orthorhombic NaPF$_{6}$·H$_{2}$O (space group Pnna) by r²SCAN → effective mass of holes in the b direction 9.8 m0
tetragonal KCuC$_{2}$ (space group P4$_{2}$/mmc) by r²SCAN → valence-band hole effective mass within the ab plane 0.99 m0
rhombohedral CaMnO$_{2}$ (space group R$\bar{3}$m) by r²SCAN+U → valence-band hole effective mass within the ab plane 6.1 m0, hole effective mass along the c axis 7.2 m0
orthorhombic TiBrCl (space group Pmn2$_{1}$) by r²SCAN+U+rVV10 → m$_{h}$* along a 7.0 m0, effective mass of holes in the b direction 10 m0
Li2BeH4 (space group P21/c) by r²SCAN → valence-band hole effective mass at an angle of 9° to c 0.80 m0, hole effective mass at 9° from the a* axis 3.5 m0, effective mass of holes in the b direction 3.5 m0
orthorhombic NaTlCaCl$_{4}$ (space group Imma) by r²SCAN+rVV10 → m$_{h}$* along a 1.1 m0, effective mass of holes in the b direction 1.1 m0, hole effective mass along the c axis 24 m0
monoclinic MgZn(TeO$_{3}$)$_{2}$ (space group C2/c) by r²SCAN → effective mass of holes at an angle of 9° to [10$\bar{1}$] 1.2 m0, effective mass of holes at an angle of 13° to [101] 3.5 m0, effective mass of holes in the b direction 4.4 m0
Sn4OF6 (space group P212121) by r²SCAN → m$_{h}$* along a 0.99 m0, effective mass of holes in the b direction 2.9 m0, hole effective mass along the c axis 5.0 m0
tetragonal Ba$_{4}$CaZr$_{5}$O$_{15}$ (space group I$\bar{4}$2m) by r²SCAN → valence-band hole effective mass within the ab plane 3.2 m0, hole effective mass along the c axis 13 m0
monoclinic VF$_{3}$ (space group P2$_{1}$/c) by r²SCAN+U → effective mass of holes in the b direction 4.7 m0, hole effective mass along the c axis 5.4 m0
tetragonal Ag$_{2}$CdSiTe$_{4}$ (space group I$\bar{4}$2m) by r²SCAN+rVV10 → valence-band hole effective mass within the ab plane 0.52 m0, hole effective mass along the c axis 0.51 m0
triclinic PdSb$_{2}$F$_{12}$ (space group P$\bar{1}$) by r²SCAN+rVV10 → effective mass of holes at an angle of 6° to [1$\bar{1}$0] 8.0 m0
orthorhombic VO$_{2}$ (space group Pnma) by r²SCAN+U → hole effective mass along the c axis 1.3 m0, effective mass of holes in the b direction 1.6 m0, m$_{h}$* along a 4.5 m0
trigonal N$_{2}$H$_{4}$·H$_{2}$O (space group P3$_{1}$21) by r²SCAN+rVV10 → valence-band hole effective mass within the ab plane 6.3 m0, hole effective mass along the c axis 28 m0
Ag2Pd(NO2)4 (space group P21/c) by r²SCAN → hole eff. mass (10° from a) 3.4 m0, hole eff. mass (10° from ab-plane normal) 8.7 m0, effective mass of holes in the b direction 9.0 m0
monoclinic SiO$_{2}$ (space group C2/m) by r²SCAN → valence-band hole effective mass at an angle of 4° to c 3.9 m0, hole effective mass at 4° from the a* axis 8.3 m0, effective mass of holes in the b direction 30 m0